Calculations on Ga<sub>2</sub>ZrSc<sub>2</sub>(100) surface in P4/mbm (t<sub>film</sub> = 11.4 Å) with DFT-HSE06 yield a WF of 3.60 eV.
With MACE-MPA-0 (machine-learned potential), we obtain for the (110) surface of NiAlP in F-43m (7.7 Å film) a surface energy γ of 0.96 J m⁻².
Calculations on PdTiSi(110) surface in Pnma (t<sub>film</sub> = 6.4 Å) with DFT-r2SCAN yield a WF of 4.06 eV.
Calculations on the (100) surface of AgAl3 in P4/nmm (7.2 Å film) with DFT-HSE06 yield a computed electronic band gap of 0.00 eV.
Calculations on the (110) surface of NbRh in Pmma (5.1 Å film) with HSEsol yield a density of states within about 0.2 eV of the Fermi energy of 0.479 states/eV per atom.
Calculations on neutral yttrium on the rhodium site (YRh) in AuRh<sub>3</sub>Y<sub>2</sub> in R-3m (24-atom supercell) with DFT-PBEsol yield a density of states within about 0.4 eV of the Fermi energy of 0.774 states/eV per atom.
Calculations on neutral palladium on the tin site (PdSn) (site 2 of 2) in BiSn<sub>3</sub>Pd<sub>12</sub> in P4/mmm (32-atom simulation cell, with respect to the elemental phases) with TM (remark: doubtful: it includes the strain energy of another functional's geometry) yield a defect formation enthalpy ΔH<sub>f</sub> of 2.38 eV.
Calculations on Ga<sub>4</sub>PdSc<sub>5</sub>(101) surface in P4/mmm (t<sub>film</sub> = 13.0 Å) with SG4 (remark: doubtful: it includes the strain energy of another functional's geometry) yield a surface energy γ of 1.66 J m⁻².
With DFT-HSE06, we obtain for ErCsS<sub>2</sub> in R-3m a magnetic moment of 0.75 μB/atom.
With r2SCAN+SOC, we obtain for Pt<sub>4</sub>Ru<sub>5</sub>(110) surface in I4/mmm (t<sub>film</sub> = 11.5 Å) a WF of 5.22 eV.
Calculations on VCs<sub>2</sub>F<sub>4</sub>(001) surface in I4/mmm (t<sub>film</sub> = 21.9 Å) with DFT-r2SCAN (remark: not the ground state) yield an IP of 0.94 eV.
With DFT-PBEsol, we obtain for Sn<sub>2</sub>CuAg<sub>8</sub> in C2/m a computed electronic band gap of 0.00 eV.
Calculations on CoNbP(010) surface in Pnma (t<sub>film</sub> = 7.1 Å) with r2SCAN+rVV10 yield a surface energy γ of 2.97 J m⁻².
With DFT-PBEsol, we obtain for Al<sub>4</sub>Cu<sub>2</sub>Ag in Fmm2 a density of states within about 0.4 eV of the Fermi energy of 0.361 states/eV per atom.
Calculations on Y5Ir2 in C2/c with DFT-HSE06 yield a density of states within about 0.4 eV of the Fermi energy of 0.772 states/eV per atom.
Calculations on ZrHfC(11-20) surface in P3m1 (t<sub>film</sub> = 4.9 Å) with DFT-HSE06 yield a computed electronic band gap of 0.00 eV.
Calculations on Sn<sub>3</sub>CuAuCo(10-10) surface in P-3m1 (t<sub>film</sub> = 3.5 Å) with DFT-HSE06 (remark: doubtful: it includes the strain energy of another functional's geometry) yield a surface energy γ of 0.88 J m⁻².
Calculations on a neutral Si-on-Te antisite in La5Si2Te in Fmmm (32-atom cell) with PBEsol+D3(BJ) yield a density of states within about 0.4 eV of the Fermi energy of 1.118 states/eV per atom.
With HISS, we obtain for the (11-20) surface of PdAuBi6 in R-3 (7.0 Å film) a computed electronic band gap of 0.00 eV.
With DFT-PBEsol, we obtain for AlCu<sub>5</sub>Ni<sub>2</sub>Pt<sub>2</sub> in C2 (remark: without LO-TO splitting) a highest-frequency Γ mode without LO–TO splitting of 319 cm-1.
With vdW-DF-cx, we obtain for Ta substituting for Hf in HfTe2 in P63mc (1 in 8) (remark: doubtful) a density of states within about 0.4 eV of the Fermi energy of 0.292 states/eV per atom.
With DFT-r2SCAN, we obtain for NiK<sub>2</sub>O<sub>2</sub>(110) surface in I4/mmm (t<sub>film</sub> = 8.3 Å) a magnetic moment of 0.40 μB/atom.
Calculations on an aluminum dopant on a boron site (AlB) in Co<sub>2</sub>RuHfB in P2/m (substitution level 1/6) with DFT-PBEsol yield a cell length a of 3.894 Å, a b-axis lattice constant of 3.896 Å, a length of lattice vector c of 4.097 Å, an average distance from the dopant site to its 6 nearest neighbors of 2.153 Å and a change in cell volume per atom of 3.885 %.
With DFT-HSE06, we obtain for a neutral missing nitrogen atom (VN) in Zr<sub>8</sub>N<sub>2</sub>O in C2/m (33-atom supercell) a density of states within about 0.4 eV of the Fermi energy of 0.495 states/eV per atom.
Calculations on a barium dopant on a potassium site (BaK) in Cd<sub>2</sub>NaKSb<sub>2</sub> in P-3m1 (substitution level 1/4) with rev-vdW-DF2 (remark: doubtful: it includes the strain energy of another functional's geometry) yield a substitutional energy of -1.06 eV.
With DFT-HSE06, we obtain for the (001) surface of Ru2Ni in Cmcm (6.3 Å film) (remark: doubtful: it includes the strain energy of another functional's geometry) a surface energy γ of 2.53 J m⁻².
Calculations on CoTeBr in C2/m with PBEsol+DMFT yield a maximum PM-phase persistent d-shell moment of 0.052 μ_B and a maximum equal-time d-shell moment of 1.353 μ_B.
Calculations on PtTe<sub>5</sub>(100) surface in P2/m (t<sub>film</sub> = 10.2 Å) with vdW-DF3-opt2 yield a density of states within about 0.2 eV of the Fermi energy of 0.613 states/eV per atom.
With DFT-PBEsol, we obtain for a copper dopant on a vanadium site (Cu<sub>V</sub>) in A15 V<sub>3</sub>Ge (substitution level 1/24) a substitutional energy of 0.51 eV.
With HSEsol+SOC, we obtain for the (10-11) surface of Au2Sn3 in R-3c (5.9 Å film) a computed electronic band gap of 0.00 eV.
Calculations on a neutral Si-on-Au antisite in Y2Ir3AuSi4 in C222 (40-atom cell, from the pure elements) with vdW-DF-cx (remark: doubtful: it includes the strain energy of another functional's geometry) yield a defect formation enthalpy ΔH<sub>f</sub> of 0.16 eV.
Calculations on Cu<sub>2</sub>V in P6/mmm with DFT-r2SCAN yield a computed electronic band gap of 0.00 eV.